Simulation summary

Crystal & Space group & Method & Result \\
\hline
trigonal SrFePuO6 & P-31c & r2SCAN+U & energy above hull 101 meV/atom; density 6.08 g/cm³ \\
monoclinic InVTe2O8 & P2_1/c & r2SCAN+rVV10 & electron mass (along a) 1.4 m_e; electron mass (along b) 5.4 m_e; electron mass (normal to the ab plane) 33 m_e \\
KSmTe2 & R-3m & r2SCAN+rVV10 shifted to the HSE06 gap & refractive index at long wavelengths 2.50; electronic permittivity 6.25; refractive index at 589 nm 2.81; birefringence at long wavelengths 0.179; birefringence at 589 nm 0.326; onset of direct absorption at 1 per μm 2.77 eV \\
orthorhombic RaCe2VO5 & Immm & r2SCAN+U shifted to the HSE06 gap & refractive index at long wavelengths 2.38; electronic permittivity 5.65; refractive index at 589 nm 2.54; birefringence at long wavelengths 0.292; birefringence at 589 nm 0.491; onset of direct absorption at 1 per μm 1.29 eV \\
Rb2AuCl & Cmcm & r2SCAN+rVV10 & hole mass (along a) 0.41 m_e; hole mass (along c) 0.81 m_e \\
orthorhombic Pd5CuIn2 & Pbam & r2SCAN & reflectance (450 nm) 56 %; reflectance (550 nm) 65 %; reflectance (633 nm) 68 %; reflectance (650 nm) 68 % \\
tetragonal Mg2HfRh4Sn & P4/mmm & r2SCAN & formation energy -0.81 eV per atom \\
tetragonal Ba2Cu3AgSb4 & P-4m2 & r2SCAN+rVV10 & mean Bader basin volume (Ba) 26.0 Å³; mean Bader basin volume (Cu) 16.7 Å³; mean Bader basin volume (Ag) 21.1 Å³; mean Bader basin volume (Sb) 29.4 Å³ \\
orthorhombic Ti2CrSi6 & C222 & r2SCAN & colour CIELAB (L*) 76; colour CIELAB (a*) 1; colour CIELAB (b*) 2; colour CIELAB (C*) 2 \\
monoclinic Sc8Co2Ru & C2/m & r2SCAN & states at the Fermi level 0.88 per eV per atom \\
SrCaCuGeSi2 & Fmmm & r2SCAN & electrons per atom (filled shells, Cu 3d) 9.8; band centre from the Fermi level (filled shells, Cu 3d) -3.45 eV; electrons per atom (filled shells, Ge 4s) 1.5; band centre from the Fermi level (filled shells, Ge 4s) -8.90 eV; electrons per atom (filled shells, Ge 4p) 3.6; band centre from the Fermi level (filled shells, Ge 4p) -2.74 eV \\
tetragonal ScHf2InC & P4/mmm & r2SCAN & field gradient Vzz (C) 0.58 ×10²¹ V/m²; field gradient's asymmetry (C) 0.00 \\
monoclinic Cs2NaAs7 & P2_1/c & r2SCAN+rVV10 shifted to the HSE06 gap & refractive index at 589 nm (at 17° from a) 3.00; refractive index at 589 nm (at 18° from c) 3.05; refractive index at 589 nm (along b) 3.06 \\
CsNiIrBr6 & P312 & r2SCAN+U+rVV10 & electron mass (in the ab plane) 30 m_e; electron mass (along c) 12 m_e \\
tetragonal MgPtZn2 & I4/mmm & r2SCAN & colour CIELAB (L*) 81; colour CIELAB (a*) -1; colour CIELAB (b*) 1; colour CIELAB (C*) 2 \\
tetragonal CsCdBrCl2 & P4/mmm & r2SCAN+rVV10 & electron mass (in the ab plane) 0.27 m_e; electron mass (along c) 0.23 m_e \\
tetragonal BiInSbO6 & P4_2nm & r2SCAN & interband ε2 (0.5 eV) 7.3; interband ε2 (0.75 eV) 2.1; interband ε2 (1 eV) 0.29; interband ε2 (1.25 eV) 0.02; interband ε2 (1.5 eV) 0.01; interband ε2 (2 eV) 0.82 \\
orthorhombic Sr6CuGa & Amm2 & r2SCAN & log moment slope with log volume -0.15; hydrostatic bulk modulus 13.2 GPa \\
Pd3Au2Ga & Cmmm & r2SCAN & field gradient Vzz (Ga) -2.15 ×10²¹ V/m²; field gradient's asymmetry (Ga) 0.39; quadrupole coupling size (Ga) 8.90 MHz; highest NQR line (Ga) 4.56 MHz \\
monoclinic Ba4IrAuBr2 & P2/m & r2SCAN+rVV10 & volume 35.8 Å³ per atom \\
rhombohedral K3Ce3SnSe8 & R-3m & r2SCAN+rVV10 & states at the Fermi level 0.83 per eV per atom \\
Sr2Ca2SbAsO & I4mm & r2SCAN+rVV10 & electrons per atom (filled shells, Sb 5s) 1.7; band centre from the valence band top (filled shells, Sb 5s) -8.18 eV; electrons per atom (filled shells, Sb 5p) 5.0; band centre from the valence band top (filled shells, Sb 5p) -1.24 eV; electrons per atom (filled shells, As 4s) 1.8; band centre from the valence band top (filled shells, As 4s) -9.34 eV \\
orthorhombic Sr2MgIn & Cmcm & r2SCAN & resistivity times mean free path along worst axis 39.0 ×10⁻¹⁶ Ω m²; spin polarisation of current 36 % \\
monoclinic Y3MgFe & C2/m & r2SCAN & electrons per atom (filled shells, Y 4d) 2.2; band centre from the Fermi level (filled shells, Y 4d) -1.18 eV; electrons per atom (filled shells, Fe 3d) 6.8; band centre from the Fermi level (filled shells, Fe 3d) -2.37 eV \\
D022 titanium trialuminide & - & r2SCAN & plasma frequency 4.41 eV; rms Fermi velocity 5.45 ×10⁵ m/s; resistivity times mean free path 14.4 ×10⁻¹⁶ Ω m²; lowest plasma frequency 4.14 eV; highest plasma frequency 4.54 eV; resistivity times mean free path along best axis 14.1 ×10⁻¹⁶ Ω m² \\
monoclinic FrSc(CO3)2 & C2/c & r2SCAN shifted to the HSE06 gap & refractive index at 589 nm (at 29° from a) 1.65; refractive index at 589 nm (along b) 1.69; refractive index at 589 nm (at 54° from c) 1.76 \\
cubic MgPdBi & F-43m & r2SCAN & volume 22.5 Å³ per atom \\
CaNi2O4 & P2/c & HSE06 & sizes of the largest moments within atomic spheres (Ni) 0.88 μB; sizes of the largest moments within atomic spheres (O) 0.15 μB \\
orthorhombic Ni2Pd3Pt3 & Immm & r2SCAN & plasma frequency 6.21 eV; rms Fermi velocity 5.26 ×10⁵ m/s; resistivity times mean free path 7.68 ×10⁻¹⁶ Ω m²; lowest plasma frequency 5.81 eV; highest plasma frequency 6.53 eV; resistivity times mean free path along best axis 7.00 ×10⁻¹⁶ Ω m² \\
orthorhombic Rh5Ir & Amm2 & r2SCAN & mean Bader charge (Rh) 0.03 e; mean Bader charge (Ir) -0.13 e \\
tetragonal CaAgAuSi2 & I-4m2 & r2SCAN & states at Fermi level with spin-orbit coupling 0.26 per eV per atom \\
orthorhombic Au3Sb & Pmmn & r2SCAN & states at the Fermi level 0.38 per eV per atom \\